{"formula": "Nb2SbO7F", "sg": "Amm2", "xc": "SevenNet-0 (machine-learned potential)", "highest zone-centre vibration of the computed cell [cm⁻¹]": 804.7}